Calculated properties

spin-polarized r2SCAN+rVV10 on geometries relaxed without spin run on ferroelectric Pca2_1 Hf0.5Zr0.5O2(001) film sandwiched between Ti-terminated TiN(111) electrodes under short-circuit conditions, 8 cation planes thick, ordered alloy, rock-salt TiN strained to fit the film, abrupt single-domain model, polarization counted from cubic fluorite, with 1 O removed for each outermost cation at its top interface, polarized toward the top interface (remark: the same calculation in HSE06 missed its lab check; a band edge is near the Fermi level in r2SCAN+rVV10, so carriers may spill into the film; electrons in the film probably pin an interface's barrier) finished: conduction-band offset from the electrode Fermi level (P toward the interface) = 0.13 eV
RPBE on r2SCAN+rVV10 geometries run on a shorted capacitor of polar (Pca21) Hf0.5Zr0.5O2 (001) between Ta-ended TaN(111) electrodes, 8 cation planes thick, ordered alloy, rock-salt TaN strained to fit the film, abrupt single-domain model, polarization counted from cubic fluorite, with 1/2 H added for each outermost cation at its top interface, polarized away from the top interface (remark: the same calculation in HSE06 missed its lab check) finished: electron injection barrier at the electrode from which the polarization points away = 0.78 eV, conduction-band offset from the electrode Fermi level (P toward the interface) = 1.65 eV, hole barrier height for polarization directed away from the interface = 3.39 eV, φBp at the interface where P points from the film into the electrode = 2.52 eV